Computed values

With OFR2, we obtain for Ru7Al in Fm-3m, No. 225 a density of electronic states g(E) within roughly 0.2 eV on either side of the Fermi level of 1.151 states/eV per atom.

With LDA, we obtain for Al2In2PAs3 in C2/m, No. 12 (+1.2% isotropic strain within the (001) plane) a density of electronic states g(E) within roughly 0.2 eV on either side of the Fermi level of 0.419 states/eV per atom.

Calculations on YNiSi2 in R-3m, No. 166 with HSE12 yield a density of electronic states g(E) within roughly 0.2 eV on either side of the Fermi level of 0.226 states/eV per atom and a mean carrier speed at the Fermi energy of 8.333 10⁵ m/s.

Calculations on ScPd2In2 in P-3m1 with LDA yield a density of electronic states g(E) within roughly 0.2 eV on either side of the Fermi level of 0.351 states/eV per atom.

Calculations on YP2 in P6/mmm, No. 191 with r²SCAN-L yield a density of electronic states g(E) within roughly 0.2 eV on either side of the Fermi level of 0.361 states/eV per atom and a mean carrier speed at the Fermi energy of 9.581 10⁵ m/s.

With HSE06, we obtain for CoAg3Zn4 in P4/mmm, No. 123 a density of electronic states g(E) within roughly 0.2 eV on either side of the Fermi level of 0.226 states/eV per atom.

Calculations on Nb2N in P42/mnm with PBEsol yield a density of electronic states g(E) within roughly 0.2 eV on either side of the Fermi level of 0.679 states/eV per atom, a free-carrier plasma energy averaged over all directions of 4.832 eV, an ωp (basal plane) of 4.856 eV, a c-axis Drude plasma frequency of 4.784 eV, a mean ρ0 × λ over crystal directions of 9.077 10⁻¹⁶ Ω m² and a basal-plane ρλ of 9.274 10⁻¹⁶ Ω m².

With MS2, we obtain for CaCuO2 in P4/mmm (+1.6% biaxial strain in the (110) plane) a density of electronic states g(E) within roughly 0.2 eV on either side of the Fermi level of 0.173 states/eV per atom, a mean carrier speed at the Fermi energy of 6.847 10⁵ m/s, a ΔE vs. the undeformed cell of 5.172 meV per atom and an average in-plane normal stress (+ tensile, − compressive) of 4.485 GPa.

With r2SCAN, we obtain for GaAl2P3 in Immm, No. 71 (with the lattice vectors of GaAl2As3) a density of electronic states g(E) within roughly 0.2 eV on either side of the Fermi level of 0.475 states/eV per atom.

Calculations on W2Ta in Cmcm, No. 63 (with the lattice vectors of W2Mo) with r2SCAN yield a density of electronic states g(E) within roughly 0.2 eV on either side of the Fermi level of 0.379 states/eV per atom.

With rev-vdW-DF2, we obtain for ZrSi2-type HfGe2 (uniaxial strain ε = +2% along [001]) a density of electronic states g(E) within roughly 0.2 eV on either side of the Fermi level of 0.268 states/eV per atom, a ΔE vs. the undeformed cell of 3.288 meV per atom and a uniaxial normal stress (compression negative) of 2.920 GPa.

Calculations on CaGaN in P4/mmm, No. 123 with HSE06 yield a density of electronic states g(E) within roughly 0.2 eV on either side of the Fermi level of 0.245 states/eV per atom and a mean carrier speed at the Fermi energy of 7.392 10⁵ m/s.

With HSE06, we obtain for cubic Laves phase TaCr2 (+1.5% isotropic strain within the (111) plane) a density of electronic states g(E) within roughly 0.2 eV on either side of the Fermi level of 0.535 states/eV per atom, a ΔE vs. the undeformed cell of 7.322 meV per atom and an average in-plane normal stress (+ tensile, − compressive) of 5.757 GPa.

Calculations on L12 PtNi3 (+0.5% isotropic strain within the (001) plane) with r2SCAN yield a density of electronic states g(E) within roughly 0.2 eV on either side of the Fermi level of 1.230 states/eV per atom, a mean carrier speed at the Fermi energy of 2.979 10⁵ m/s, a spin polarisation near the Fermi level of -74.60 %, a max. atomic spin moment ms of 0.884 μB, a ΔE vs. the undeformed cell of 0.585 meV per atom and an average in-plane normal stress (+ tensile, − compressive) of 1.494 GPa.

With r²SCAN+rVV10, we obtain for VTi2SiC4 in P3m1, No. 156 (uniaxial strain ε = -0.5% along [11-20]) a density of electronic states g(E) within roughly 0.2 eV on either side of the Fermi level of 0.316 states/eV per atom.

With rev-vdW-DF2, we obtain for MoPdNi2Ge2 in P4mm (-1.5% uniaxial strain along [001], other dimensions held) a density of electronic states g(E) within roughly 0.2 eV on either side of the Fermi level of 0.814 states/eV per atom.